Computed values

SrCu2O3 (Cmmm, no. 65) by r²SCAN -> mass per unit volume 5.51 g/cc, ΔE vs. competing phases 5 meV per atom, cohesion energy 4.56 eV per atom
CsFeHfTe4 (Cm, no. 8) by r²SCAN -> largest local moment 3.43 μB, μ_0M_s 0.00 T, lowest energy among non-FM spin configurations, referenced to FM -215 meV per magnetic atom